We ran PET-OMat-S+D3(BJ) (machine-learned potential) on Bi4Sb2S2Te7 (P1, No. 1) and found that its K_0 is 37 GPa. When Ag6Cu3Al2In (C2/m, No. 12) is calculated with vdW-DF3-opt2, the DOS near E_F (about ±0.4 eV) is 0.307 states/eV per atom. We ran DFT-HSE06 on Ni substituting for Pt (site 1 of 4) in La3YPt8 (Cm) (1 in 24) and found that its DOS near E_F (about ±0.4 eV) is 0.362 states/eV per atom. When a neutral Si-on-Ir antisite in ThIrSi3 (I4mm) (25-atom cell, from the pure elements) is calculated with DFT-HSE06 (remark: doubtful: it includes the strain energy of another functional's geometry), the formation energy is 4.81 eV. When neutral Cu on the Ca site in Ca2CuN2 (I4/mmm, No. 139) (25 atoms per supercell, pure elements as reference) is calculated with PET-MAD-S 1.6 (machine-learned potential), the formation energy is 4.08 eV. When Ti substituting for Zr in YZrN2 (R-3m) (1 in 7) is calculated with DFT-PBEsol, the DOS near E_F (about ±0.4 eV) is 0.240 states/eV per atom. When a Mo-on-Fe substitution in L12 Ni3Fe (Pm-3m, No. 221) (1-in-8 replacement) is calculated with DFT-r2SCAN, the a-axis length is 3.525 angstrom, the average nearest-neighbor distance at the 12-coordinate dopant site is 2.512 angstrom and the change in average atomic volume is 0.953 %. We ran rev-vdW-DF2 on a neutral missing S atom (site 1 of 10) in Nb4MoS10 (R3m, No. 160) (supercell of 45 atoms) and found that its DOS near E_F (about ±0.4 eV) is 0.558 states/eV per atom.